Computed values

bare W(110), reaction HfCp(NMe2)3 → C11H22HfN3* + H* (by C-H scission; HfCp(NMe2)3 = (cyclopentadienyl)tris(dimethylamido)hafnium) at a full inhibitor layer of benzaldehyde (bound by benzaldehyde → C7H5O* + ½ H2; 2.0 per nm²), 1.48 nm² cell by r²SCAN+rVV10 (remark: not checked against measurements; a product has no bond to the surface, and might desorb) -> reaction energy (from the separated reactants to the adsorbed products) -0.68 eV
polar orthorhombic (Pca21) Hf0.5Zr0.5O2 with S on 3.12% of the anion sites, 0 GPa, one Hf₁₆Zr₁₆O₆₂S₂ quasirandom supercell, spatially uniform +P to −P switching, tetragonal pathway by r²SCAN+rVV10 (remark: not checked against measurements; the tetragonal structure is distorted) -> switching barrier 90.8 meV per formula unit, energy of the reversed state relative to the start, with the dopants left in place 1.5 meV per formula unit, spontaneous polarization (half the charge switched along c) 60.0 μC/cm²
N* on clean Cu(111), adsorbate density 1.14 nm^-2 by rev-vdW-DF2 (remark: the same calculation in r2SCAN+rVV10 missed its lab check) -> adsorption energy (negative if bound) -3.87 eV, adsorption energy (against half a free N2 molecule) 1.28 eV
gas-phase reaction [GaH2Et]2 → 2 GaH2Et by PBE0-D3(BJ) (remark: not checked against measurements) -> dissociation enthalpy at 298 K 112.4 kJ/mol, reaction entropy at 298 K and 1 bar 194 J/(mol K)
amorphous HfO₂ surface with an OH density of 6.7 nm⁻², reaction [C4H10O3P]H* + Hf(OtBu)4 → [C4H10O3P]Hf(OtBu)3* + tBuOH (Hf(OtBu)4 = tetrakis(tert-butoxo)hafnium) at a full inhibitor layer of butylphosphonic acid (bound by BuPO3H2 + OH* → PC4H10O3* + H2O; 3.3 per nm²), A = 1.19 nm², P = 10 Pa by transition-state theory on r²SCAN+rVV10 (remark: not checked against measurements; crowded by its periodic images; one patch of a glass that a learned potential made; with estimated vibrations) -> log10 of the net rate per site in s⁻¹, ignoring competing reactions (150 °C) -11.5, log10 of the net rate per site in s⁻¹, ignoring competing reactions (250 °C) -10.6, log10 of the net rate per site in s⁻¹, ignoring competing reactions (350 °C) -10.0
isolated Mn⁰–Se⁰ atom pair, lowest electronic state found, unrestricted calculation by scalar-relativistic r²SCAN -> net number of unpaired spins (1.2 Å apart) 5, net number of unpaired spins (1.3 Å apart) 5, net number of unpaired spins (1.4 Å apart) 5, net number of unpaired spins (1.5 Å apart) 5, net number of unpaired spins (1.6 Å apart) 5, net number of unpaired spins (1.8 Å apart) 5
ZrO₂ (space group P4₂/nmc, #137), tetragonal structure, in shear on (010) along [001], other stresses relaxed by r²SCAN -> shear modulus (at small strain) 27.7 GPa
gas-phase formation of SiF₃CH₃ and Al(CH₃)₂F from SiF₄ and Al(CH₃)₃ via ligand exchange by transition-state theory with Eckart tunneling on CCSD(T)//ωB97X-D3(BJ) (remark: not checked against measurements) -> log10 of the rate constant in cm³ molecule⁻¹ s⁻¹ (100 °C, high-pressure limit) -20.1, log10 of the rate constant in cm³ molecule⁻¹ s⁻¹ (200 °C, high-pressure limit) -18.9, log10 of the rate constant in cm³ molecule⁻¹ s⁻¹ (300 °C, high-pressure limit) -18.0, log10 of the rate constant in cm³ molecule⁻¹ s⁻¹ (400 °C, high-pressure limit) -17.4
an adatom of Cu on free-standing monolayer 1T-HfS2 by HSE06 (remark: such sites, shapes and spins missed their lab check) -> net spin moment (charge +1) 0.0 μB, distance from the Cu atom to its nearest neighbour, S (charge +1) 2.24 Å, height of the Cu atom above the sheet's outer atomic plane (charge +1) 0.67 Å, Bader charge of the Cu atom (charge +1) 0.51 e
gaseous tBuSH, name: tert-butanethiol by PBE0-D3(BJ)//ωB97X-D3(BJ) -> vertical ionization energy 8.88 eV, adiabatic ionization energy 8.76 eV
the gas-phase reaction PMe2(iPr) → PMe2 + iPr by a collision-limit estimate on r²SCAN-D4//PBE0-D3(BJ) (remark: not checked against measurements) -> log10 of an upper bound on the high-pressure rate constant in s⁻¹ (200 °C) -7.7, log10 of an upper bound on the high-pressure rate constant in s⁻¹ (300 °C) -2.9, log10 of an upper bound on the high-pressure rate constant in s⁻¹ (400 °C) 0.5
zinc blende Al0.67Sc0.33N with Gd on 12.5% of the cation sites, stress-free, one quasi-random Al26Sc16Gd6N48 cell by HSE06 on r²SCAN+rVV10 geometries (remark: this method missed its lab check; 4f levels left out) -> calculated band gap (counting any defect levels) 3.53 eV